ZnAlAsTe (Pmn2₁, No. 31) by HSE06 with spin-orbit coupling -> conduction-band-edge spin splitting calculated with HSE06 0.000 meV, Rashba parameter at the conduction band minimum (HSE06) 0.00 eV Å, valence-band-edge valley splitting calculated with HSE06 0.000 meV, HSE06+SOC band gap indirectness (E_dir − E_g) 0.00 eV
CsRbI₂ (P4/mmm, No. 123) by the RPA on the volume (on PBEsol's orbitals) -> equilibrium volume V_0 within the random phase approximation (RPA) 44.22 Å³ per atom